[EAM (force field)] rhombohedral Co₃Fe₄Ni₉ [R3̄m]: K_0 = 160 GPa
[DFT-PBEsol] cubic InMgPt [F4̄3m]: K_0 = 92 GPa
[SevenNet-0 (machine-learned potential)] monoclinic Cu₄GeNi₂Sc₂ [C2/m]: K_0 = 117 GPa
[SevenNet-l3i5 (machine-learned potential)] Mg2Zn4SSe5 [P3m1]: K_0 = 53 GPa
[DFT-PBEsol] HgCN2 [C2/m]: K_0 = 89 GPa
[DFT-r2SCAN] monoclinic SSc₆Te₄ [C2/m]: K_0 = 58 GPa
[MACE-MPA-0 (machine-learned potential)] hexagonal Ga₃Pt₂Sc₃ [P6̄2m]: K_0 = 87 GPa
[PET-OMat-S (machine-learned potential)] AgCu7 [P4/mmm]: K_0 = 132 GPa
[optPBE-vdW] Be3ZnTe3S [R3m]: K_0 = 58 GPa
[PET-OMat-S (machine-learned potential)] orthorhombic AsGa₂InN₂ [Imm2]: K_0 = 100 GPa
[PET-OMat-S (machine-learned potential)] Ti4Mn2Rh4Au2Al3Ga [Fmm2]: K_0 = 173 GPa
[MACE-MPA-0 (machine-learned potential)] tetragonal Al₂NbPt₃ [P4/mmm]: K_0 = 207 GPa
[DFT-PBEsol] LiCaGaF6 [P312]: K_0 = 68 GPa
[MACE-MPA-0 (machine-learned potential)] MgScZn3 [Cmcm]: K_0 = 62 GPa
[DFT-PBEsol] tetragonal HgLi₂Se₄Si [I4̄2m]: K_0 = 38 GPa
[SevenNet-l3i5 (machine-learned potential)] CsRb2CdF5 [Immm]: K_0 = 29 GPa
[DFT-PBEsol] TaTi2SiC4 [P3m1]: K_0 = 191 GPa
[PET-OMat-S+D3(BJ) (machine-learned potential)] monoclinic ordered InP₀.₅Sb₀.₅ [C2]: K_0 = 50 GPa
[DFT-PBEsol] monoclinic ordered InAs₀.₂Sb₀.₈ [Cm]: K_0 = 45 GPa
[DFT-PBEsol] cubic ordered Ba₀.₅Ca₀.₅Au [Fm3̄m]: K_0 = 45 GPa
[rVV10] Bi2Sb2S3Te3 [P2/m]: K_0 = 33 GPa
[PET-OMat-S (machine-learned potential)] tetragonal germanium carbide (GeC) [P4₂/mnm]: K_0 = 153 GPa
[DFT-PBEsol] PdFeOTe [P4/nmm]: K_0 = 113 GPa
[DFT-PBEsol] monoclinic C₄Ta₂Ti₃ [C2/m]: K_0 = 239 GPa
[DFT-PBEsol] tetragonal Al₆CuRu₇ [P4/mmm]: K_0 = 223 GPa
[PET-OMat-S (machine-learned potential)] monoclinic C₅Si₃Ta₂ [Cm]: K_0 = 193 GPa
[DFT-PBEsol] Cu2Al2S3Te [C2]: K_0 = 80 GPa
[DFT-PBEsol] Ca4Ir [I41/amd]: K_0 = 30 GPa
[MACE-MPA-0 (machine-learned potential)] tetragonal Au₄Cu [I4/mmm]: K_0 = 133 GPa
[MACE-MPA-0 (machine-learned potential)] CsCaSbCl6 [P312]: K_0 = 9 GPa
[PET-OMat-S (machine-learned potential)] rhombohedral CuNi₃PdSc [R3m]: K_0 = 154 GPa
[DFT-r2SCAN] monoclinic ordered Mg₀.₅Cd₀.₅Te₀.₅S₀.₅ [Cm]: K_0 = 48 GPa